Simulation summary

r2SCAN predicts that Ta2O3(SeO3)2 (No. 14) has an electron effective mass along [100] of 3.5 m₀, a conduction-band effective mass along b of 5.6 m₀ and a me* (⊥ ab) of 10 m₀. r2SCAN+rVV10 predicts that RbAuSe2S (No. 15) has an effective mass of conduction electrons along a direction inclined 21° to the reciprocal lattice vector a* of 0.75 m₀, an electron effective mass at 12° from [10−1] of 1.1 m₀ and a conduction-band effective mass along b of 1.8 m₀.